First-principles data

DFT-r2SCAN gives the (100) CaMg$_2$Cu$_4$ surface (I4/mmm, #139) (16.4 Å film) a near-Fermi-level density of states (DOS, window half-width ≈ 0.2 eV) of 0.371 states/eV per atom.
DFT-PBEsol predicts that C at the N position (C$_\text{N}$) in Ca$_3$WN$_3$ (P6$_3$/m, #176) (1 in 12) has an energy of substitution of 2.09 eV.
DFT-PBEsol gives the (110) La$_3$AuS$_6$ surface (P$\bar{1}$, #2) (10.7 Å film) (remark: doubtful: the cells may differ in a second way, such as a distortion that only some of them made, so their differences needn't come from the stated change) an electron affinity χ of 4.57 eV.
PET-OMat-S (machine-learned potential) gives Al12CoNi2 (C2/m) a volume of 15.3 Å³ per atom.
DFT-r2SCAN predicts that the (100) surface of Hf3Si (I4/mmm) (4.1 Å film) has a near-Fermi-level density of states (DOS, window half-width ≈ 0.2 eV) of 1.177 states/eV per atom.
DFT-HSE06 predicts that a neutral Bi interstitial in Bi2InSe4I (C2/m) (24-atom cell, from the pure elements) (remark: doubtful: it includes the strain energy of another functional's geometry) has a defect formation energy of 2.06 eV.
DFT-r2SCAN predicts that the (010) surface of Ca2YAu3 (Cmmm) (22.8 Å film) has a ⟨d$_{NN}$⟩ of 3.039 angstrom, a distance between the top and bottom atomic planes of the slab of 20.56 angstrom and a min. internuclear distance of 2.919 angstrom.
rVV10 gives the neutral Mo vacancy (V$_\text{Mo}$) (next to 2 Mo, 5 Se and 1 Te) in Mo$_2$Se$_3$Te (Pm, #6) (24-atom cell) a near-Fermi-level density of states (DOS, window half-width ≈ 0.4 eV) of 0.315 states/eV per atom.
r2SCAN+SOC gives the (100) surface of Hf2MoZn2 (Cmmm) (3.6 Å film) a workfunction of 3.53 eV.
PET-OMat-S (machine-learned potential) predicts that TiCoNiZn (I-4m2) has a volume of 12.4 Å³ per atom.
DFT-PBEsol predicts that the (100) Ca$_2$CuFeO$_3$S surface (P4/nmm, #129) (3.7 Å film) has a ⟨d$_{NN}$⟩ of 2.060 angstrom, a distance between the top and bottom atomic planes of the slab of 4.606 angstrom and a min. internuclear distance of 1.853 angstrom.
DFT-HSE06 predicts that the (110) surface of TiAuZn2 (F-43m) (4.4 Å film) has a calculated electronic band gap of 0.00 eV.